{"formula": "MgCu2Ga", "sg": "Fm-3m, #225", "xc": "GGA-PBEsol", "remark": "without LO-TO splitting", "top zone-centre optical mode [cm-1]": 289}
{"formula": "CdSiN2", "sg": "I-42d, #122", "case": "at 4 GPa", "xc": "M06-HF", "computed energy band gap [eV]": 9.61}
{"formula": "Nb2W2CN3", "sg": "Pmm2, #25", "xc": "GGA-PBEsol", "electronic density of states near the Fermi level (within about 0.2 eV) [states/eV per atom]": 0.292, "G_H [GPa]": 218.9, "VRH Young's modulus [GPa]": 546.6, "Poisson's ratio from the Hill-averaged bulk and shear moduli": 0.249, "speed of sound (longitudinal, polycrystalline) [km/s]": 7.370, "transverse acoustic velocity v_T in polycrystalline form [km/s]": 4.262}
{"formula": "FeAsTe", "sg": "P21/c, #14", "case": "-2% uniaxial strain along [010]", "xc": "HSE", "computed energy band gap [eV]": 1.67}
{"formula": "ordered CoGa0.5Al0.5", "sg": "P4/mmm, #123", "xc": "PET-OMAD-S (machine-learned potential)", "G_H [GPa]": 88.43, "VRH Young's modulus [GPa]": 228.2, "C11 [GPa]": 244.7, "C12 [GPa]": 154.1, "C13 [GPa]": 145.3, "C33 [GPa]": 253.9}
{"formula": "CdBe2S2Se", "sg": "Imm2, #44", "case": "+1.6% uniaxial strain along [100], other dimensions held", "xc": "DD-r2SCANH", "computed energy band gap [eV]": 3.38}
{"formula": "AlB2-type titanium diboride", "xc": "MS0", "electronic density of states near the Fermi level (within about 0.4 eV) [states/eV per atom]": 0.141}
{"formula": "SnTiSSe3", "sg": "P3m1, #156", "xc": "optB88-vdW", "heat of formation [eV/atom]": -0.76}
{"formula": "AgAuN4Te2", "sg": "P-1", "case": "+0.75% uniaxial strain along [010]", "xc": "HSE06+D3", "V/N [Å³ per atom]": 28.1}
{"formula": "NiSnTe2", "sg": "R-3m, #166", "xc": "MACE-MPA-0 (machine-learned potential)", "heat of formation [eV/atom]": -0.14}
{"formula": "CsRbTeF4Br2", "sg": "I-4m2", "xc": "r²SCAN", "hole effective mass m_h* harmonically averaged over directions [m_e]": 0.880, "maximum zone-centre phonon frequency ω_max of the modelled cell [cm-1]": 477.8, "energy of mixing ΔE_mix (reference states: Rb2TeF4Br2 and Cs2TeF4Br2, both in space group I4/mmm) [meV per atom]": 3.063}
{"formula": "ordered CuS0.8Te0.2", "sg": "R3m, #160", "xc": "GGA-PBEsol", "V/N [Å³ per atom]": 18.1}
{"formula": "ordered GaAs0.25P0.25Sb0.5", "sg": "I-4, #82", "case": "+1% uniaxial strain along [100]", "xc": "HSE", "computed E_g (direct) [eV]": 1.182, "strain energy per atom [meV per atom]": 0.622, "axial stress under uniaxial loading (tensile positive) [GPa]": 0.804}
{"formula": "ordered CoAlSi0.25Ge0.75", "sg": "I4mm, #107", "xc": "PBEsol+SOC", "remark": "doubtful: it includes the strain energy of another functional's geometry", "energy of mixing ΔE_mix (reference states: CoAlGe and CoAlSi, both in space group P4/nmm) [meV per atom]": 3.310}
{"formula": "ordered CsK0.75Rb0.25Te", "sg": "P-43m, #215", "xc": "MACE-MPA-0 (machine-learned potential)", "G_H [GPa]": 3.22, "VRH Young's modulus [GPa]": 8.87, "maximum zone-centre phonon frequency ω_max of the modelled cell [cm-1]": 83.64, "energy of mixing ΔE_mix (reference states: CsRbTe and CsKTe, both in space group F-43m) [meV per atom]": 0.068, "Poisson's ratio from the Hill-averaged bulk and shear moduli": 0.377, "speed of sound (longitudinal, polycrystalline) [km/s]": 2.254}
{"formula": "ZnSiF6 (zinc hexafluorosilicate)", "sg": "Fm-3m, #225", "xc": "HSE", "computed E_g (direct) [eV]": 8.263}
{"formula": "Hf2CuGe", "sg": "P4/mmm, #123", "xc": "HSEsol", "lowest zone-centre optic mode frequency (negative when imaginary) [cm-1]": 91.43}
{"formula": "K3TaSeTe3", "sg": "R3m, #160", "case": "+2.4% uniaxial strain along [1-100]", "xc": "HSE", "lattice parameter a [angstrom]": 12.45, "unit-cell parameter c [angstrom]": 7.089, "D_calc [g/cm^3]": 4.078, "mean nearest-neighbour (NN) spacing [angstrom]": 2.812, "shortest K–X distance (X in the first shell) [angstrom]": 3.270, "largest K–ligand distance in the first coordination shell [angstrom]": 3.701}
{"formula": "Mo3Cr5", "sg": "P4/mmm, #123", "xc": "AM05", "remark": "doubtful", "electronic density of states near the Fermi level (within about 0.2 eV) [states/eV per atom]": 0.671}
{"formula": "SrSbAs2", "sg": "C2/m, #12", "xc": "r²SCAN", "heat of formation [eV/atom]": -0.64}
{"formula": "Ce3GaN", "sg": "Pm-3m, #221", "xc": "GGA-PBEsol", "K_0 [GPa]": 82}
{"formula": "Cs2Sn2Cl5I", "sg": "Amm2", "case": "+2% biaxial strain in the (001) plane, other dimensions held", "xc": "r²SCAN", "strain energy per atom [meV per atom]": 4.614, "half-trace of the in-plane stress tensor (compression negative) [GPa]": 0.924}
{"formula": "Ag2Al", "sg": "Cmmm, #65", "xc": "WC", "electronic density of states near the Fermi level (within about 0.2 eV) [states/eV per atom]": 0.257}
{"formula": "Ga3Al2N4P", "sg": "Cm, #8", "case": "+2% biaxial strain in the (010) plane", "xc": "PET-OMat-S (machine-learned potential)", "remark": "without LO-TO splitting", "top zone-centre optical mode [cm-1]": 629}
{"formula": "Ba3ZnN2O", "sg": "P4/mmm, #123", "xc": "r2SCANh", "computed E_g (direct) [eV]": 1.249}
{"formula": "InAl2P3", "sg": "I-4m2, #119", "xc": "GGA-PBEsol", "computed E_g (direct) [eV]": 1.682}
{"formula": "Ir2P2TeS", "sg": "P21", "xc": "DFT-LDA", "hole effective mass m_h* harmonically averaged over directions [m_e]": 0.463, "energy of mixing ΔE_mix (reference states: IrPTe and IrPS, both in space group P213) [meV per atom]": 92.08}
{"formula": "SrCaNI", "sg": "P-3m1, #164", "xc": "vdW-DF-cx", "K_0 [GPa]": 53}
{"formula": "LaNiAl4Ge2", "sg": "R-3m, #166", "case": "-1% biaxial strain in the (0001) plane", "xc": "r2SCAN+rVV10", "V/N [Å³ per atom]": 19.1}
{"formula": "CsAlSe3", "sg": "Cc", "case": "+0.8% biaxial strain in the (001) plane", "xc": "r²SCAN", "lowest zone-centre optic mode frequency (negative when imaginary) [cm-1]": 26.79}
{"formula": "Cd3Hg2S5", "sg": "R3m", "xc": "GGA-PBEsol", "lowest zone-centre optic mode frequency (negative when imaginary) [cm-1]": 21.94}
{"formula": "CdZn2STe2", "sg": "C222, #21", "xc": "SOGGA", "heat of formation [eV/atom]": -0.30}